Calculated properties

- rhombohedral ZnInGaO₄ (R3m), Co_Zn, ordered structure, neutral charge state, 3 unpaired electrons: PBEsol distance from Co to O (the 3 nearest O) 1.98 Å, distance from Co to O (the 4th nearest O) 2.00 Å, distance from Co to O (the 5th nearest O) 2.35 Å
- wurtzite ZnO, Co_Zn, +1 charge state with 4 unpaired e⁻: r2SCAN distance from Co to O (the 3 nearest O) 1.88 Å, stretching force constant between Co and O (the 3 nearest O) 8.7 eV/Å², distance from Co to O (the 4th nearest O) 1.90 Å, stretching force constant between Co and O (the 4th nearest O) 8.6 eV/Å²